1. CsCrTe2 [R3m, no. 160], -0.5% biaxial strain in the (0001) plane: PBEsol hole mass (harmonic mean over directions) 0.512 m_e, largest spin moment on one atom 3.066 μB, magnetocrystalline anisotropy (positive for an easy axis) 0.073 meV/atom, magnetocrystalline anisotropy per volume (positive for an easy axis) 0.381 MJ/m³, orbital moment of the most magnetic element 0.038 μB, energy relative to the unstrained cell 0.379 meV/atom
2. La2AsN [P4/mmm, no. 123], +2.4% uniaxial strain along [110]: SevenNet-0 (machine-learned potential) volume 24.8 Å³/atom
3. Ba6Ni5S15 [R32, no. 155]: PBEsol+DMFT calculated band gap 0.00 eV
4. magnesium metagermanate [P2_1/m, no. 11], at 3 GPa: r2SCAN+D3(BJ) (remark: doubtful) hole mass (harmonic mean over directions) 4.165 m_e